DFT results

Within LDA, BaMgS4 (space group P21/c) is found to have an inverse absorption coefficient α⁻¹ at 30.4 nm from time-dependent density functional theory of 142.7 nm, an inverse absorption coefficient α⁻¹ at 58.4 nm from time-dependent density functional theory of 10.5 nm, a 30.4 nm reflectivity calculated with time-dependent DFT of 0.33 %, a 58.4 nm reflectivity calculated with time-dependent DFT of 11.6 % and a ratio of the absorption depth at 30.4 nm to that at 58.4 nm of 13.6.